ordered Sn₀.₅Ge₀.₅O₂(100) (space group Cmmm), 13.1 Å thick film / PBE0@PBE / ionization energy 9.7 eV
KLaTi2O6 (space group I-42m), (100) surface, 10.9 Å film / DFT (PBEsol) / ionization energy 6.2 eV
ordered PbS₀.₅Se₀.₅(112̄0) (space group P3m1), 6.3 Å thick film / optB88-vdW / ionization energy 4.7 eV
Bi₂SeTe₂, two-dimensional crystal / HSE06@PBE / ionization energy 5.7 eV